Computed values

Y3Pd4 [R-3] by DFT-r2SCAN → CIELAB lightness 74, color coordinate a* 6, b* coordinate in CIELAB colour space 5, colour coordinate C* (CIELAB) 8
La3ZnO [Cmcm] by r2SCAN+rVV10 → occupation n_2p per O atom 4.7, occupied O 2p band center relative to the Fermi level -4.98 eV
Zr8N7 [C2/m] by DFT-r2SCAN → unscreened Drude ħω_p 3.77 eV, minimum unscreened plasma energy over polarizations 3.45 eV, ħω of the lowest plasmon 15.15 eV, plasmonic figure of merit −ε′/ε″ at 633 nm 1.0, absorptance averaged over the solar spectrum in the opaque limit 29 %, T_lum (film thickness 10 nm) 32 %
TiCu2Si2 [I4/mmm] by DFT-r2SCAN → smallest silicon–silicon separation d_min 2.23 angstrom, Cu–Si nearest-neighbor distance 2.33 angstrom, Ti–Si nearest-neighbor distance 2.78 angstrom
Fe3Pd13 [Amm2] by DFT-r2SCAN → occupation n_3d per Fe atom 6.3, occupied Fe 3d band center relative to the Fermi level -4.06 eV, occupation n_4d per Pd atom 9.3, occupied Pd 4d band center relative to the Fermi level -2.82 eV
In(SH)S [Pmn21] by DFT-r2SCAN → mean Bader basin volume V_Bader of In 15.6 Å³, mean Bader basin volume V_Bader of H 4.7 Å³, mean Bader basin volume V_Bader of S 26.7 Å³
RbNaMgO2 [C2/c] by DFT-r2SCAN → mean Bader basin volume V_Bader of Rb 25.2 Å³, mean Bader basin volume V_Bader of Na 8.2 Å³, mean Bader basin volume V_Bader of Mg 5.2 Å³, mean Bader basin volume V_Bader of O 20.2 Å³
Cu3Co3S8 [R-3m] by DFT-r2SCAN → Cu 3d partial density of states at the Fermi level per eV per Cu atom 0.43, Co 3d partial density of states at the Fermi level per eV per Co atom 0.43, S 3p partial density of states at the Fermi level per eV per S atom 0.53
BaCd [Pm-3m] by DFT-r2SCAN → volume 38 Å³ per atom
Au3Sb2Te2 [P-1], 121Sb Mössbauer spectrum by r2SCAN+rVV10 → isomer shift (IS) at the Sb site relative to InSb -2.48 mm/s, nuclear quadrupole coupling constant of antimony -5.84 mm/s, electric field gradient (EFG) Vzz at antimony nuclei 13.3 ×10²¹ V/m², Sb-site field-gradient asymmetry parameter 0.67
TiMnCo2 [P4/mmm] by DFT-r2SCAN → volume-normalized absorption cross section of a small nanosphere in water (400–700 nm) 7.6 μm²/μm³, volume-normalized absorption cross section of a small nanosphere in water (700–1350 nm) 3.8 μm²/μm³
Fe2ZrGa [Pmma] by DFT-r2SCAN → occupation n_4p per Ga atom 2.5, occupied Ga 4p band center relative to the Fermi level -3.05 eV
RbMoO3(IO3) [Pna21] by DFT-r2SCAN → first-order pressure coefficient of the electronic gap -82.3 meV/GPa, theoretical derivative of the band gap with respect to ln V 2.81 eV, theoretical direct band gap deformation potential ∂Eg,dir/∂ln V 2.72 eV, hydrostatic bulk modulus 34.2 GPa
tetragonal GeP [I4mm] by DFT-r2SCAN → ρλ product along the least favorable axis 64.7 ×10⁻¹⁶ Ω m²
Rb3CeU2S6 [C2/m] by r2SCAN+rVV10 → opposite-spin valence band edge below the VBM 2.71 eV, width of the fully spin-polarized energy window above the CBM 0.37 eV
Y6As3P2Se [C2/m] by DFT-r2SCAN → B0 86 GPa